formula  symmetry  functional  remark  result
CaLa2Rh4As3  P-4m2  r2SCAN  -  Ca-site V_zz 3.23 ×10²¹ V/m²; electric field gradient asymmetry η at the calcium nucleus 0.00; magnitude of the Ca quadrupole coupling constant 3.18 MHz; frequency of the uppermost Ca NQR line 0.682 MHz; La-site V_zz -6.20 ×10²¹ V/m²; electric field gradient asymmetry η at the lanthanum nucleus 0.73
Sr2MnInSe5  Cmc21  r2SCAN+rVV10  -  Mn-site V_zz 1.74 ×10²¹ V/m²; electric field gradient asymmetry η at the manganese nucleus 0.34; magnitude of the Mn quadrupole coupling constant 13.9 MHz; frequency of the uppermost Mn NQR line 4.07 MHz; In-site V_zz 9.85 ×10²¹ V/m²; electric field gradient asymmetry η at the indium nucleus 0.89
rhombohedral Pm6US12  R-3  r2SCAN+rVV10 shifted to the HSE06 gap  4f levels left out  calculated onset energy in excess of the band gap E_g 0.36 eV; direct absorption edge (α = 10 μm⁻¹) 2.80 eV; direct optical absorption coefficient α at λ = 589 nm 0.49 per μm; limiting efficiency of a 0.5-micrometre-thick solar cell based on the direct absorption spectrum 15.1 %
monoclinic Tl2CuHgCl6  C2/m  r2SCAN+U+rVV10  -  occupation n_6s per Tl atom 2.0; occupied Tl 6s band center relative to the valence band maximum -2.88 eV; occupation n_6p per Tl atom 0.7; occupation n_3d per Cu atom 9.4; occupied Cu 3d band center relative to the valence band maximum -3.50 eV; occupation n_5d per Hg atom 9.9